Calculated properties

formula  symmetry  case  method  remark  result
YAlC (yttrium aluminum carbide)  Cmcm  conduction electrons  r2SCAN with spin–orbit coupling  The undoped crystal's own electrons and holes change the coefficient by 10 μV/K or more up to 10²¹ per cm³ at 300 K, up to 10²¹ at 600 K and up to 10²¹ at 900 K, and the second set's often at heavier doping and lower temperature too. Those values hang on the overlap, and on giving electrons and holes the same relaxation time. r2SCAN can close a real gap. HSE06 gives these bands no gap  600 K Seebeck coefficient when doped to 1e+18 carriers per cubic centimeter -15 μV K⁻¹; 600 K Seebeck coefficient when doped to 1e+19 carriers per cubic centimeter -15 μV K⁻¹; 600 K Seebeck coefficient when doped to 1e+20 carriers per cubic centimeter -15 μV K⁻¹; 600 K Seebeck coefficient when doped to 1e+21 carriers per cubic centimeter -11 μV K⁻¹
Er2NiAs2  P63/mmc  holes  r2SCAN with spin–orbit coupling  The undoped crystal's own electrons and holes change the coefficient by 10 μV/K or more up to 10²¹ per cm³ at 300 K, up to 10²¹ at 600 K and up to 10²¹ at 900 K, and the second set's often at heavier doping and lower temperature too. Those values, of which some even have their sign reversed, hang on the overlap, and on giving electrons and holes the same relaxation time. r2SCAN can close a real gap. In the DFT code and without spin-orbit coupling, HSE06 gives these bands no gap  600 K Seebeck coefficient when doped to 1e+18 carriers per cubic centimeter -19 μV K⁻¹; 600 K Seebeck coefficient when doped to 1e+19 carriers per cubic centimeter -18 μV K⁻¹; 600 K Seebeck coefficient when doped to 1e+20 carriers per cubic centimeter -17 μV K⁻¹; 600 K Seebeck coefficient when doped to 1e+21 carriers per cubic centimeter -3 μV K⁻¹
alpha-NaAlH$_4$  -  valence-band holes  HSE06 with spin–orbit coupling  -  600 K Seebeck coefficient when doped to 1e+18 carriers per cubic centimeter 818 μV K⁻¹; 600 K Seebeck coefficient when doped to 1e+19 carriers per cubic centimeter 620 μV K⁻¹; 600 K Seebeck coefficient when doped to 1e+20 carriers per cubic centimeter 422 μV K⁻¹; 600 K Seebeck coefficient when doped to 1e+21 carriers per cubic centimeter 224 μV K⁻¹
In$_3$HfF$_7$ (indium hafnium fluoride)  Cm  conduction electrons  HSE06 with spin–orbit coupling  -  600 K Seebeck coefficient when doped to 1e+18 carriers per cubic centimeter -603 μV K⁻¹; 600 K Seebeck coefficient when doped to 1e+19 carriers per cubic centimeter -405 μV K⁻¹; 600 K Seebeck coefficient when doped to 1e+20 carriers per cubic centimeter -211 μV K⁻¹; 600 K Seebeck coefficient when doped to 1e+21 carriers per cubic centimeter -65 μV K⁻¹
zinc-blende CdTe  F-43m  valence-band holes  r2SCAN with spin–orbit coupling  The undoped crystal's own electrons and holes change the coefficient by 10 μV/K or more up to 10¹⁸ per cm³ at 900 K, and the second set's often at heavier doping and lower temperature too. Those values hang on the gap, and on giving electrons and holes the same relaxation time. r2SCAN usually makes a gap too narrow. HSE06 gives these bands a gap of 1.28 eV  600 K Seebeck coefficient when doped to 1e+18 carriers per cubic centimeter 564 μV K⁻¹; 600 K Seebeck coefficient when doped to 1e+19 carriers per cubic centimeter 367 μV K⁻¹; 600 K Seebeck coefficient when doped to 1e+20 carriers per cubic centimeter 182 μV K⁻¹; 600 K Seebeck coefficient when doped to 1e+21 carriers per cubic centimeter 64 μV K⁻¹
BaAu2SnS4  I222  electrons  HSE06 with spin–orbit coupling  -  600 K Seebeck coefficient when doped to 1e+18 carriers per cubic centimeter -468 μV K⁻¹; 600 K Seebeck coefficient when doped to 1e+19 carriers per cubic centimeter -274 μV K⁻¹; 600 K Seebeck coefficient when doped to 1e+20 carriers per cubic centimeter -109 μV K⁻¹; 600 K Seebeck coefficient when doped to 1e+21 carriers per cubic centimeter -59 μV K⁻¹
Sc$_2$(CN$_2$)$_3$  C2/m  conduction electrons  HSE06 with spin–orbit coupling  -  600 K Seebeck coefficient when doped to 1e+18 carriers per cubic centimeter -654 μV K⁻¹; 600 K Seebeck coefficient when doped to 1e+19 carriers per cubic centimeter -455 μV K⁻¹; 600 K Seebeck coefficient when doped to 1e+20 carriers per cubic centimeter -257 μV K⁻¹; 600 K Seebeck coefficient when doped to 1e+21 carriers per cubic centimeter -73 μV K⁻¹
Ga$_2$Al$_2$As$_2$O$_9$  Pbam  conduction electrons  HSE06 with spin–orbit coupling  -  600 K Seebeck coefficient when doped to 1e+18 carriers per cubic centimeter -559 μV K⁻¹; 600 K Seebeck coefficient when doped to 1e+19 carriers per cubic centimeter -362 μV K⁻¹; 600 K Seebeck coefficient when doped to 1e+20 carriers per cubic centimeter -176 μV K⁻¹; 600 K Seebeck coefficient when doped to 1e+21 carriers per cubic centimeter -49 μV K⁻¹
W$_3$Te$_2$Se$_4$  P-6m2  valence-band holes  r2SCAN with spin–orbit coupling  The undoped crystal's own electrons and holes change the coefficient by 10 μV/K or more up to 10¹⁸ per cm³ at 600 K and up to 10¹⁹ at 900 K, and the second set's often at heavier doping and lower temperature too. Those values, of which some even have their sign reversed, hang on the gap, and on giving electrons and holes the same relaxation time. r2SCAN usually makes a gap too narrow. HSE06 gives these bands a gap of 0.77 eV  600 K Seebeck coefficient when doped to 1e+18 carriers per cubic centimeter 280 μV K⁻¹; 600 K Seebeck coefficient when doped to 1e+19 carriers per cubic centimeter 315 μV K⁻¹; 600 K Seebeck coefficient when doped to 1e+20 carriers per cubic centimeter 139 μV K⁻¹; 600 K Seebeck coefficient when doped to 1e+21 carriers per cubic centimeter 93 μV K⁻¹
K$_3$VO(CO$_3$)(O$_2$)$_2$  Cm  valence-band holes  r2SCAN with spin–orbit coupling  The holes are so heavy that they may hop rather than move in bands, which the calculation assumes  600 K Seebeck coefficient when doped to 1e+18 carriers per cubic centimeter 798 μV K⁻¹; 600 K Seebeck coefficient when doped to 1e+19 carriers per cubic centimeter 600 μV K⁻¹; 600 K Seebeck coefficient when doped to 1e+20 carriers per cubic centimeter 401 μV K⁻¹; 600 K Seebeck coefficient when doped to 1e+21 carriers per cubic centimeter 196 μV K⁻¹
Sr$_2$AlSbO$_6$  Fm-3m  valence-band holes  HSE06 with spin–orbit coupling  -  600 K Seebeck coefficient when doped to 1e+18 carriers per cubic centimeter 787 μV K⁻¹; 600 K Seebeck coefficient when doped to 1e+19 carriers per cubic centimeter 588 μV K⁻¹; 600 K Seebeck coefficient when doped to 1e+20 carriers per cubic centimeter 391 μV K⁻¹; 600 K Seebeck coefficient when doped to 1e+21 carriers per cubic centimeter 199 μV K⁻¹
cotunnite-type CaH2  Pnma  electrons  r2SCAN with spin–orbit coupling  -  600 K Seebeck coefficient when doped to 1e+18 carriers per cubic centimeter -672 μV K⁻¹; 600 K Seebeck coefficient when doped to 1e+19 carriers per cubic centimeter -474 μV K⁻¹; 600 K Seebeck coefficient when doped to 1e+20 carriers per cubic centimeter -280 μV K⁻¹; 600 K Seebeck coefficient when doped to 1e+21 carriers per cubic centimeter -111 μV K⁻¹
AgIn5Te8  P-42m  holes  HSE06 with spin–orbit coupling  -  600 K Seebeck coefficient when doped to 1e+18 carriers per cubic centimeter 573 μV K⁻¹; 600 K Seebeck coefficient when doped to 1e+19 carriers per cubic centimeter 382 μV K⁻¹; 600 K Seebeck coefficient when doped to 1e+20 carriers per cubic centimeter 229 μV K⁻¹; 600 K Seebeck coefficient when doped to 1e+21 carriers per cubic centimeter 102 μV K⁻¹
BiRhSe (bismuth rhodium selenide)  P2$_1$3  valence-band holes  r2SCAN with spin–orbit coupling  The undoped crystal's own electrons and holes change the coefficient by 10 μV/K or more up to 10¹⁸ per cm³ at 300 K, up to 10¹⁹ at 600 K and up to 10²⁰ at 900 K, and the second set's often at heavier doping and lower temperature too. Those values hang on the gap, and on giving electrons and holes the same relaxation time. r2SCAN usually makes a gap too narrow. HSE06 gives these bands a gap of 0.54 eV  600 K Seebeck coefficient when doped to 1e+18 carriers per cubic centimeter 128 μV K⁻¹; 600 K Seebeck coefficient when doped to 1e+19 carriers per cubic centimeter 250 μV K⁻¹; 600 K Seebeck coefficient when doped to 1e+20 carriers per cubic centimeter 237 μV K⁻¹; 600 K Seebeck coefficient when doped to 1e+21 carriers per cubic centimeter 89 μV K⁻¹
Cu$_2$CdSnSe$_2$S$_2$  Fmm2  conduction electrons  HSE06 with spin–orbit coupling  -  600 K Seebeck coefficient when doped to 1e+18 carriers per cubic centimeter -324 μV K⁻¹; 600 K Seebeck coefficient when doped to 1e+19 carriers per cubic centimeter -149 μV K⁻¹; 600 K Seebeck coefficient when doped to 1e+20 carriers per cubic centimeter -51 μV K⁻¹
ZnC8O4F4·4H2O  P-1  holes  HSE06 with spin–orbit coupling  The holes are so heavy that they may hop rather than move in bands, which the calculation assumes  600 K Seebeck coefficient when doped to 1e+18 carriers per cubic centimeter 766 μV K⁻¹; 600 K Seebeck coefficient when doped to 1e+19 carriers per cubic centimeter 568 μV K⁻¹; 600 K Seebeck coefficient when doped to 1e+20 carriers per cubic centimeter 368 μV K⁻¹; 600 K Seebeck coefficient when doped to 1e+21 carriers per cubic centimeter 160 μV K⁻¹